Computed values

CsKAcBiTe4 in P2/m by BEEF-vdW -> electron band mass 0.25 m_0
InGeO3 in P-31m by LDA -> electron band mass 0.21 m_0
AgYSrSe3 in P21/m, No. 11 by HSE -> electron band mass 0.41 m_0
Ge5Si in C2/m, No. 12 by GGA-PBEsol (remark: doubtful: the gap is so narrow that the bands may be inverted) -> electron band mass 0.03 m_0
BiNaK2 in P63/mmc, No. 194 by MS0 (remark: doubtful: the gap is so narrow that the bands may be inverted) -> electron band mass 0.08 m_0
Hf2Ti2SnS10 in C2/m by SOGGA -> electron band mass 0.67 m_0
Al3Sc6InGa2N12 in P-1 by r²SCAN (remark: doubtful) -> electron band mass 0.48 m_0
Sr2TeBr2 in R-3m, No. 166 by TASK -> electron band mass 0.67 m_0
GaIn3P3Sb in Amm2, No. 38 by r²SCAN -> electron band mass 0.06 m_0
Zn2Cd2Mg2Se5S in C2, No. 5 by r²SCAN -> electron band mass 0.16 m_0
ZnLiNaTe2 in P3m1, No. 156 by HSE -> electron band mass 0.14 m_0
MoWTa2O11 in R3m, No. 160 by rVV10 -> electron band mass 0.73 m_0
Cd5S3Te2 in Imm2, No. 44 by r²SCAN+D3(BJ)-ATM -> electron band mass 0.12 m_0
Ag2In2GeO6 in C2/m by GGA-PBEsol -> electron band mass 0.40 m_0
Ga3TeSeS in Cm, No. 8, two-dimensional (2D) nanosheet, N = 2 layers by LDA -> electron band mass 0.17 m_0
2H-WS2 in P63/mmc, No. 194, two-dimensional (2D) nanosheet, N = 3 layers by rev-vdW-DF2 -> electron band mass 0.58 m_0
Hg2Cd2MgSe5 in I-4m2, No. 119 by rSCAN -> electron band mass 0.06 m_0
ZrS2 in R-3m, No. 166, two-dimensional (2D) nanosheet, N = 3 layers by HSE06+D3 -> electron band mass 0.49 m_0
RhZrAs in F-43m, No. 216 by HLE17 (remark: doubtful) -> electron band mass 2.61 m_0
Al2MgSe3S in Cm, No. 8 by SCAN -> electron band mass 0.24 m_0
K5AuP2 in R-3m by r²SCAN (remark: doubtful) -> electron band mass 0.30 m_0
In2ZnSiN4 in Fmm2, No. 42 by r²SCAN -> electron band mass 0.18 m_0
LuRbFr2F6 in Fm-3m, No. 225 by vdW-DF2 -> electron band mass 0.41 m_0
WMgO4 in I41/a, No. 88 by HSE -> electron band mass 1.21 m_0
TeSe2 in C2, sheet, 2 layers by r²SCAN+D3(BJ)+SOC -> electron band mass 0.57 m_0
SnPb3O6 in R-3, No. 148 by r²SCAN+rVV10 -> electron band mass 1.76 m_0
BiAlPt2ZrHf in I-4, No. 82 by r²SCAN -> electron band mass 0.69 m_0
In2SiS3 in P-1, No. 2, two-dimensional (2D) nanosheet, N = 2 layers by HSE -> electron band mass 0.84 m_0
Ti3Pt2NiGe3 in P3m1 by r²SCAN+rVV10 -> electron band mass 1.93 m_0
GaNaSe2 in I-42d, No. 122 by r²SCAN -> electron band mass 0.24 m_0
GaIn3Se4 in Cm, No. 8, two-dimensional (2D) nanosheet, N = 2 layers by LDA -> electron band mass 0.14 m_0
Ba2YO3F in P4/nmm by TM -> electron band mass 0.70 m_0